Simulation summary

According to transition-state theory with Eckart tunneling on ωB97M-V//ωB97X-D3(BJ), the gas-phase ligand-exchange reaction MoO₂F₂ + Zn(C₂H₅)₂ → MoO₂(C₂H₅)F + Zn(C₂H₅)F (remark: not checked against measurements; a lower saddle may exist; overstated, as the saddle lies below the reactants) has a log10 of the reaction probability per collision (100 °C, high-pressure limit) of -5.1, a log10 of the reaction probability per collision (200 °C, high-pressure limit) of -5.3, a log10 of the reaction probability per collision (300 °C, high-pressure limit) of -5.4 and a log10 of the reaction probability per collision (400 °C, high-pressure limit) of -5.5.
At the transition-state theory with Eckart tunneling on ωB97M-V//ωB97X-D3(BJ) level, the gas-phase abstraction Ir(acac)(cod) + OH → Ir(cyclo[CH2CH2CHCHCH2CHCHCH])(acac) + H2O (acac: acetylacetonate, cod: 1,5-cyclooctadiene) (remark: not checked against measurements; overstated, as the saddle lies below the reactants) shows a log10 of the reaction probability per collision (100 °C, high-pressure limit) of -2.0, a log10 of the reaction probability per collision (200 °C, high-pressure limit) of -2.4, a log10 of the reaction probability per collision (300 °C, high-pressure limit) of -2.6 and a log10 of the reaction probability per collision (400 °C, high-pressure limit) of -2.8.
At the transition-state theory with Eckart tunneling on ωB97M-V//ωB97X-D3(BJ) level, the gas-phase ligand exchange Ir(EtCp)(chd) + AlCl3 → Ir(chd)Cl + Al(EtCp)Cl2 (chd: 1,3-cyclohexadiene) (remark: not checked against measurements; in ωB97M-V at 300 °C it's limited by the products' separation, so only an upper bound) shows a log10 of the reaction probability per collision (100 °C, high-pressure limit) of -20.7, a log10 of the reaction probability per collision (200 °C, high-pressure limit) of -16.1, a log10 of the reaction probability per collision (300 °C, high-pressure limit) of -13.0 and a log10 of the reaction probability per collision (400 °C, high-pressure limit) of -10.9.
According to transition-state theory with Eckart tunneling on ωB97M-V//ωB97X-D3(BJ), the gas-phase reaction MoO2Br2 + cyclo[NHSiH2NHSiH2] → MoO(cyclo[NSiH2NHSiH2])(OH)Br2 (second reactant: a molecular model of a silazane ring of two Si; surface modeled: silicon nitride) (remark: not checked against measurements; a structure keeps a stray imaginary mode) has a log10 of the reaction probability per collision (100 °C, high-pressure limit) of -19.7, a log10 of the reaction probability per collision (200 °C, high-pressure limit) of -16.9, a log10 of the reaction probability per collision (300 °C, high-pressure limit) of -15.0 and a log10 of the reaction probability per collision (400 °C, high-pressure limit) of -13.7.
At the transition-state theory with Eckart tunneling on ωB97M-V//ωB97X-D3(BJ) level, gas-phase CH₃OH activation by PtCl₂(CO) through oxidative addition to yield PtH(CH₃O)Cl₂(CO) (remark: this method missed its lab check on rates; may be far slower at low pressure; the pair may be trapped as a complex) shows a log10 of the reaction probability per collision (100 °C, high-pressure limit) of -16.3, a log10 of the reaction probability per collision (200 °C, high-pressure limit) of -13.9, a log10 of the reaction probability per collision (300 °C, high-pressure limit) of -12.4 and a log10 of the reaction probability per collision (400 °C, high-pressure limit) of -11.3.
According to transition-state theory on rev-vdW-DF2//r2SCAN+rVV10, the reaction [C4H9S]* + MoCl5 → Cl* + [C4H9S]MoCl4 at a full inhibitor layer of butanethiol (bound by BuSH + OH* → C4H9S* + H2O; 5.7 per nm²), less one molecule per cell, on OH-covered wurtzite CoO(0001) (5.7 bridging OH/nm²) as a model for the native oxide on Co (A = 1.40 nm², P = 10 Pa) (remark: not checked against measurements; from a constrained structure, not a true saddle; its electronic state is in doubt; the top may be a constrained point on the way into the layer; this method nearly closes the oxide's gap; with estimated vibrations) has a log10 of the reaction probability per collision (400 °C) of -8.9.
At the transition-state theory on r2SCAN+rVV10 level, the reaction Ru(dmbd)(CO)3 → Ru(dmbd)(CO)2* + CO* (Ru(dmbd)(CO)3 = tricarbonyl(2,3-dimethylbutadiene)ruthenium) at a full inhibitor layer of butylphosphonic acid (bound by BuPO3H2 → PC4H10O3* + ½ H2; 5.6 per nm²), less one molecule per cell, on TiN(100) (clean surface) (A = 1.78 nm², P = 10 Pa) (remark: not checked against measurements; from a constrained structure, not a true saddle; with estimated vibrations) shows a log10 of the reaction probability per collision (250 °C) of -44.9.
According to transition-state theory with Eckart tunneling on ωB97M-V//ωB97X-D3(BJ), the reaction of GeH₄ with SiH₄ to form GeH₃SiH₃ and H₂ in the gas phase (remark: not checked against measurements) has a log10 of the reaction probability per collision (100 °C, high-pressure limit) of -42.4, a log10 of the reaction probability per collision (200 °C, high-pressure limit) of -34.2, a log10 of the reaction probability per collision (300 °C, high-pressure limit) of -28.6 and a log10 of the reaction probability per collision (400 °C, high-pressure limit) of -24.6.
According to transition-state theory with Eckart tunneling on ωB97M-V//ωB97X-D3(BJ), the abstraction TiI₄(g) + H(g) → TiI₃(g) + HI(g) (remark: not checked against measurements) has a log10 of the reaction probability per collision (100 °C, high-pressure limit) of -2.3, a log10 of the reaction probability per collision (200 °C, high-pressure limit) of -2.1, a log10 of the reaction probability per collision (300 °C, high-pressure limit) of -1.9 and a log10 of the reaction probability per collision (400 °C, high-pressure limit) of -1.8.
At the transition-state theory on ωB97M-V//r2SCAN+rVV10 level, the reaction O-H* + Mo(NtBu)2(NMe2)2 → O-Mo(NtBu)2(NMe2)* + HNMe2 (Mo(NtBu)2(NMe2)2 = bis(tert-butylimido)bis(dimethylamido)molybdenum) on non-crystalline SiO₂ with 4.1 surface OH groups per square nanometer (A = 1.45 nm², P = 10 Pa) (remark: r2SCAN+rVV10 missed its lab check on sticking probabilities; an upper limit; no saddle was found; one patch of a glass that a learned potential made; the slab has a lower form) shows a log10 of the reaction probability per collision (250 °C) of 0.0.
At the transition-state theory with Eckart tunneling on ωB97M-V//ωB97X-D3(BJ) level, the gas-phase abstraction Ru(dmpd)2 + H → Ru(CH3C(CH2)CHC(CH2)CH2)(dmpd) + H2 (dmpd: 2,4-dimethylpentadienyl) (remark: not checked against measurements) shows a log10 of the reaction probability per collision (100 °C, high-pressure limit) of -6.7, a log10 of the reaction probability per collision (200 °C, high-pressure limit) of -5.8, a log10 of the reaction probability per collision (300 °C, high-pressure limit) of -5.2 and a log10 of the reaction probability per collision (400 °C, high-pressure limit) of -4.7.
At the transition-state theory with Eckart tunneling on ωB97M-V//ωB97X-D3(BJ) level, the protonolysis reaction Ir(CH₂CHCH₂)(CO)₃(g) + CH₃OH(g) → Ir(CH₃O)(CO)₃(g) + CH₃CHCH₂(g) (remark: this method missed its lab check on rates) shows a log10 of the reaction probability per collision (100 °C, high-pressure limit) of -17.1, a log10 of the reaction probability per collision (200 °C, high-pressure limit) of -14.7, a log10 of the reaction probability per collision (300 °C, high-pressure limit) of -13.1 and a log10 of the reaction probability per collision (400 °C, high-pressure limit) of -11.9.
According to transition-state theory with Eckart tunneling on ωB97M-V//ωB97X-D3(BJ), the gas-phase abstraction Ru(acac)2(CO)2 + H → Ru(CH3C(O)CHC(CH2)O)(acac)(CO)2 + H2 (acac: acetylacetonate) (remark: not checked against measurements) has a log10 of the reaction probability per collision (100 °C, high-pressure limit) of -6.2, a log10 of the reaction probability per collision (200 °C, high-pressure limit) of -5.5, a log10 of the reaction probability per collision (300 °C, high-pressure limit) of -4.9 and a log10 of the reaction probability per collision (400 °C, high-pressure limit) of -4.5.
At the transition-state theory with Eckart tunneling on ωB97M-V//ωB97X-D3(BJ) level, the protonolysis reaction In(CH₃)₃(g) + CH₃OH(g) → In(CH₃O)(CH₃)₂(g) + CH₄(g) (remark: this method missed its lab check on rates) shows a log10 of the reaction probability per collision (100 °C, high-pressure limit) of -9.7, a log10 of the reaction probability per collision (200 °C, high-pressure limit) of -8.8, a log10 of the reaction probability per collision (300 °C, high-pressure limit) of -8.2 and a log10 of the reaction probability per collision (400 °C, high-pressure limit) of -7.7.
According to transition-state theory with Eckart tunneling on ωB97M-V//ωB97X-D3(BJ), the protonolysis reaction WOCl₄(g) + HCOOH(g) → WO(HCOO)Cl₃(g) + HCl(g) (remark: this method missed its lab check on rates; overstated, as the saddle lies below the reactants) has a log10 of the reaction probability per collision (100 °C, high-pressure limit) of -3.2, a log10 of the reaction probability per collision (200 °C, high-pressure limit) of -3.5, a log10 of the reaction probability per collision (300 °C, high-pressure limit) of -3.7 and a log10 of the reaction probability per collision (400 °C, high-pressure limit) of -3.8.
According to transition-state theory with Eckart tunneling on ωB97M-V//ωB97X-D3(BJ), the gas-phase reaction HfCpCl3 + Si(OH)(OSiH3)3 → Hf(OSi(OSiH3)3)Cl3 + CpH (second reactant: a molecular model of a lone silanol; surface modeled: silica) (remark: not checked against measurements; another of the model's groups binds in the highest saddle, which may lie too low) has a log10 of the reaction probability per collision (100 °C, high-pressure limit) of -15.8, a log10 of the reaction probability per collision (200 °C, high-pressure limit) of -14.5, a log10 of the reaction probability per collision (300 °C, high-pressure limit) of -13.5 and a log10 of the reaction probability per collision (400 °C, high-pressure limit) of -12.8.
At the transition-state theory on ωB97M-V//r2SCAN+rVV10 level, the reaction [C4H9O3P]H* + Hf(NMe2)4 → [C4H9O3P]Hf(NMe2)3* + HNMe2 (Hf(NMe2)4 = tetrakis(dimethylamido)hafnium) at a full inhibitor layer of butylphosphonic acid (bound by BuPO3H2 + OH* → PC4H10O3* + H2O; 5.4 per nm²), less one molecule per cell, on non-crystalline Al₂O₃ with 7.2 surface OH groups per square nanometer (A = 1.11 nm², P = 10 Pa) (remark: not checked against measurements; an upper limit; one patch of a glass that a learned potential made; the reference layer relaxed to a lower form; the slab has a lower form; with estimated vibrations) shows a log10 of the reaction probability per collision (250 °C) of 0.0.
According to transition-state theory on optB88-vdW//r2SCAN+rVV10, the reaction Hf(MeCp)2Me(OMe) → C14H19HfO* + H* (by C-H scission; Hf(MeCp)2Me(OMe) = methoxo(methyl)bis(methylcyclopentadienyl)hafnium) at a full inhibitor layer of acetic acid (bound by AcOH → C2H3O2* + ½ H2; 7.4 per nm²) on bare W(110) surface (A = 1.48 nm², P = 10 Pa) (remark: not checked against measurements; from a constrained structure, not a true saddle; the inhibitors move aside, over an unknown barrier; with estimated vibrations) has a log10 of the reaction probability per collision (250 °C) of -47.3.
At the transition-state theory with Eckart tunneling on ωB97M-V//ωB97X-D3(BJ) level, the gas-phase ligand exchange WOCl4 + SiH3N(CH3)2 → WO(N(CH3)2)Cl3 + SiH3Cl (remark: not checked against measurements) shows a log10 of the reaction probability per collision (100 °C, high-pressure limit) of -9.6, a log10 of the reaction probability per collision (200 °C, high-pressure limit) of -9.0, a log10 of the reaction probability per collision (300 °C, high-pressure limit) of -8.7 and a log10 of the reaction probability per collision (400 °C, high-pressure limit) of -8.4.
According to transition-state theory with Eckart tunneling on ωB97M-V//ωB97X-D3(BJ), the gas-phase ligand-exchange reaction Pt(CH₂CHCH₂)₂ + SiH₂Cl₂ → Pt(CH₂CHCH₂)Cl + SiH₂ClCH₂CHCH₂ (remark: not checked against measurements) has a log10 of the reaction probability per collision (100 °C, high-pressure limit) of -17.1, a log10 of the reaction probability per collision (200 °C, high-pressure limit) of -14.7, a log10 of the reaction probability per collision (300 °C, high-pressure limit) of -13.2 and a log10 of the reaction probability per collision (400 °C, high-pressure limit) of -12.1.
At the transition-state theory with Eckart tunneling on ωB97M-V//ωB97X-D3(BJ) level, the gas-phase ligand-exchange reaction SiCl₄ + Zn(C₂H₅)₂ → SiCl₃CH₂CH₃ + Zn(C₂H₅)Cl (remark: not checked against measurements) shows a log10 of the reaction probability per collision (100 °C, high-pressure limit) of -18.6, a log10 of the reaction probability per collision (200 °C, high-pressure limit) of -15.9, a log10 of the reaction probability per collision (300 °C, high-pressure limit) of -14.1 and a log10 of the reaction probability per collision (400 °C, high-pressure limit) of -12.8.
According to transition-state theory on optB88-vdW//r2SCAN+rVV10, the reaction N-H* + Hf(NMe2)4 → N-Hf(NMe2)3* + HNMe2 (Hf(NMe2)4 = tetrakis(dimethylamido)hafnium) at a full inhibitor layer of 1,2,4-triazole (bound by triazole + NH2* → C2H2N3* + NH3; 3.4 per nm²) on amorphous Si₃N₄ film surface with NH₂ and NH site densities of 4.3 and 4.3 nm⁻², respectively (A = 1.16 nm², P = 10 Pa) (remark: not checked against measurements; its edge-sharing tetrahedra may be unusually reactive; no saddle was found; one patch of a glass that a learned potential made; the products lie above the transition state; the slab has a lower form; with estimated vibrations) has a log10 of the reaction probability per collision (250 °C) of -12.0.
At the transition-state theory with Eckart tunneling on ωB97M-V//ωB97X-D3(BJ) level, the gas-phase reaction Mo(MeCp)(CO)(NO) + Si(NH2)4 → MoH(NHSi(NH2)3)(MeCp)(CO)(NO) (second reactant: a molecular model of an amino group; surface modeled: silicon nitride) (remark: not checked against measurements; the pair may be trapped as a complex) shows a log10 of the reaction probability per collision (100 °C, high-pressure limit) of -5.7, a log10 of the reaction probability per collision (200 °C, high-pressure limit) of -5.8, a log10 of the reaction probability per collision (300 °C, high-pressure limit) of -5.8 and a log10 of the reaction probability per collision (400 °C, high-pressure limit) of -5.8.
At the transition-state theory with Eckart tunneling on ωB97M-V//ωB97X-D3(BJ) level, the gas-phase ligand exchange TiCpCl3 + Al(CH3)3 → Ti(CH3)CpCl2 + Al(CH3)2Cl (remark: not checked against measurements; overstated, as the saddle lies below the reactants) shows a log10 of the reaction probability per collision (100 °C, high-pressure limit) of -7.8, a log10 of the reaction probability per collision (200 °C, high-pressure limit) of -7.7, a log10 of the reaction probability per collision (300 °C, high-pressure limit) of -7.6 and a log10 of the reaction probability per collision (400 °C, high-pressure limit) of -7.6.